At the DD-RSH-CAM level, Ce replacing Hf in HfZrO4 [#65] (remark: this charge state isn't settled) shows a nearest-neighbour distance dNN of Ce (neighbour: O), charge +2 of 2.09 Å, a magnitude of the Ce displacement from its lattice site for defect charge +2 of 0.51 Å, a nearest-neighbour distance dNN of Ce (neighbour: O), charge +1 of 2.12 Å, a magnitude of the Ce displacement from its lattice site for defect charge +1 of 0.20 Å, a nearest-neighbour distance dNN of Ce (neighbour: O), charge 0 of 2.20 Å and a magnitude of the Ce displacement from its lattice site for defect charge 0 of 0.00 Å.
At the DD-RSH-CAM level, Ce replacing Al in MgAl2O4 spinel shows a nearest-neighbour distance dNN of Ce (neighbour: O), charge -2 of 2.33 Å and a magnitude of the Ce displacement from its lattice site for defect charge -2 of 0.19 Å.